| compound | space group | system | method | remark | electron effective mass m* [m₀] |
|---|---|---|---|---|---|
| ordered Na2LiP0.5Sb0.5 | Amm2, no. 38 | - | r²SCAN | - | 0.16 |
| magnesium aluminum indium sulfide (MgAlInS4) | P222, no. 16 | - | AM05 | - | 0.25 |
| Ag2CuPS4 | I-4 | - | r2SCAN+D3(BJ) | - | 0.23 |
| K4Ca2Cd2Bi3Sb | Fmm2, no. 42 | - | GGA-PBEsol | - | 0.06 |
| Ag2HgSiS2Se2 | Fmm2 | - | r²SCAN | - | 0.13 |
| Na2Pt2P2SO7 | Cm, no. 8 | - | GGA-PBEsol | doubtful | 1.10 |
| B1 NaBr | - | -1% axial strain in the [110] direction | LDA+SOC | - | 0.30 |
| copper zirconium sulfide (Cu2ZrS3) | C2/m, no. 12 | - | HISS | - | 0.95 |